Calculated properties

double perovskite Ba2NbO6Tm
functional: r²SCAN
remark: has imaginary modes
most imaginary phonon frequency: -39 cm-1
highest phonon frequency: 811 cm-1

triclinic CrLa2O2Se2 (P-1)
functional: r²SCAN
remark: without LO-TO splitting
highest zone-center phonon frequency: 501 cm⁻¹